Formula & System & Theory & Remark & Result \\
\hline
amorphous SiO2 with 4.1 OH per nm² & band of the umbrella of CH3 bonded to Si (2 modes per cell) at the reacting site after the step O-H* + SiMe3(NMe2) → O-SiMe2(NMe2)* + CH4, 1.5 nm² cell & PBEsol & not checked against measurements; one small patch, and a learned potential made the glass; the product may have lower forms; rough, from few k-points & infrared intensity per cell, sum of the two in-plane polarizations 48 km/mol \\
otherwise hydrogen-saturated 2×1 silicon (001) surface & band of the symmetric Ge-H stretch of GeH3 bonded to Ge (2 modes per cell) at the reacting site after the step Ge2H6(g) → GeH3* + GeH3* (at the two atoms of one dimer (bare Ge and bare Ge)), computational cell 2.4 nm² in area & rev-vdW-DF2 & not checked against measurements; the product may have lower forms & IR intensity per cell with the field normal to the surface 55 km/mol \\
β-Si3N4(0001) with 6.0 NH2 and 6.0 NH per nm² & band of the antisymmetric N-H stretch of weakly hydrogen-bonded NH2 bonded to Si (2 modes per cell) at the reacting site after the step N-H* + Si(nPr)Cl3 → N-Si(nPr)Cl2* + HCl, 1.5 nm² cell & rev-vdW-DF2 & not checked against measurements; the product may have lower forms & IR intensity per cell with the field normal to the surface 22 km/mol \\